orthorhombic NbSrO₃ was studied in PBEsol+DMFT at 600 K, where its DMFT magnetic-ion character of the band-edge states (lesser of the two edge values, 0 if there is no gap or a broad band defines it) equals 0.00 %.